Crystal  Space group  System  Theory  Remark  Result  expt.
Al4Ni2PtRu  P4mm, No. 99  -  HSE  -  average DOS within approximately ±0.4 eV of the Fermi level 0.268 states/eV per atom  -
CaF2-type Al2Pt  -  Mg at the Al position, substitution level 1/16  GGA-PBEsol  -  average DOS within approximately ±0.4 eV of the Fermi level 0.387 states/eV per atom  -
TaWMo4Al2  R-3m  -  GGA-PBEsol  -  average DOS within approximately ±0.4 eV of the Fermi level 0.924 states/eV per atom  -
Au2RhSc  P4/mmm, No. 123  neutral vacancy on the Sc sublattice, 32-atom simulation cell  r2SCAN-L  -  average DOS within approximately ±0.4 eV of the Fermi level 0.365 states/eV per atom  -
MoP  P3m1, No. 156  Sr at the Mo position, substitution level 1/18  GGA-PBEsol  -  average DOS within approximately ±0.4 eV of the Fermi level 0.417 states/eV per atom  -
AgBrCl  -  neutral vacancy on the Ag sublattice in a sheet, 36-atom simulation cell  HSE  doubtful: the run may have ended in a false, metastable or unconverged electronic or spin state  average DOS within approximately ±0.4 eV of the Fermi level 0.569 states/eV per atom  -
Ge4SiC  I-4m2  -  OFR2  -  average DOS within approximately ±0.4 eV of the Fermi level 0.090 states/eV per atom  -
CuHf4Zr  P4/mmm, No. 123  Ta at the Zr position, substitution level 1/4  r²SCAN  -  average DOS within approximately ±0.4 eV of the Fermi level 0.975 states/eV per atom  -
Ta3Pt  Pm-3n  neutral O interstitial, 32-atom cell  r2SCAN+D3(BJ)-ATM  -  average DOS within approximately ±0.4 eV of the Fermi level 0.812 states/eV per atom  -
CdSn3Se4  P4/mmm  Bi substituting for Sn (site 2 of 2), 1 in 12  rMGGAC  -  average DOS within approximately ±0.4 eV of the Fermi level 0.179 states/eV per atom  -
PSU  P4/nmm, No. 129  -  rVV10  -  average DOS within approximately ±0.4 eV of the Fermi level 1.374 states/eV per atom; spin polarization P close to the Fermi level 79.96 %; maximum local spin moment 2.236 μ_B  ordered moment = 1.6 μB (ZrSiS type, for U)
L12 Ag3In  -  -  HSE  doubtful  average DOS within approximately ±0.4 eV of the Fermi level 0.285 states/eV per atom  -
As2Hf6V  P31m, No. 157  Nb at the Hf position (12-fold site), substitution level 1/18  HSE  -  average DOS within approximately ±0.4 eV of the Fermi level 0.513 states/eV per atom  -
P2ScZr  R-3m, No. 166  neutral vacancy on the Zr sublattice, 52-atom simulation cell  mBEEF  -  average DOS within approximately ±0.4 eV of the Fermi level 0.286 states/eV per atom  -
C3Hf3N2Ti2  R3m, No. 160  -  BEEF-vdW  -  average DOS within approximately ±0.4 eV of the Fermi level 0.260 states/eV per atom  -
Ru5Ta4Zn  P4/mmm, No. 123  neutral H interstitial, 40-atom simulation cell  r2SCAN+SOC  -  average DOS within approximately ±0.4 eV of the Fermi level 0.717 states/eV per atom  -